Simulation summary

1. adsorbate-free monoclinic HfO2(001) surface, ordered monolayer of the alcohol C4H10O (R-OH → RO* + H*, R = butyl, H* on a surface anion), 2-molecule cell, 2.53 molecules/nm²: optB88-vdW on rev-vdW-DF2 geometries (remark: this kind of calculation missed its lab check; such changes were mostly too negative) ΔΦ (vacuum level shift, no band bending) -1.16 eV
2. bare α-Al2O3(0001), ordered monolayer of the phosphonic acid C18H39O3P (R-PO(OH)2 → RPO3H* + H*, R = octadecyl, H* on a surface anion), 2.56 molecules per nm², 1 per cell: BEEF-vdW on rev-vdW-DF2 geometries (remark: this kind of calculation missed its lab check; such changes were mostly too negative; protons moved, so the layer isn't quite the equation's product; includes a rearrangement of the surface) ΔΦ (vacuum level shift, no band bending) -0.24 eV
3. bare Cu(100), ordered monolayer of the phosphonic acid C12H27O3P (R-PO(OH)2 → RPO3* + H2, R = dodecyl), 3.94 molecules per nm², 1 per cell: rev-vdW-DF2 (remark: this kind of calculation missed its lab check; such changes were mostly too negative) Φ_coated − Φ_uncoated -0.08 eV
4. bare Mo(110), ordered monolayer of the thiol C12H23F3S (R-SH → RS* + ½ H2, R = 12,12,12-trifluorododecyl), 4.77 molecules per nm², 1 per cell: rev-vdW-DF2 (remark: this kind of calculation missed its lab check; such changes were mostly too negative) Φ_coated − Φ_uncoated -0.81 eV
5. adsorbate-free W(110) surface, ordered monolayer of the phosphonic acid C4H11O3P (R-PO(OH)2 → RPO3* + H2, R = butyl), 2-molecule cell, 4.04 molecules/nm²: BEEF-vdW on rev-vdW-DF2 geometries (remark: this kind of calculation missed its lab check; such changes were mostly too negative) Φ_coated − Φ_uncoated -1.59 eV
6. adsorbate-free Ru(0001) surface, ordered monolayer of the thiol C10H5F17S (R-SH → RS* + ½ H2, R = 1H,1H,2H,2H-perfluorodecyl), 1-molecule cell, 2.65 molecules/nm²: r²SCAN+rVV10 on rev-vdW-DF2 geometries (remark: this kind of calculation missed its lab check; such changes were mostly too negative) Φ_coated − Φ_uncoated -1.02 eV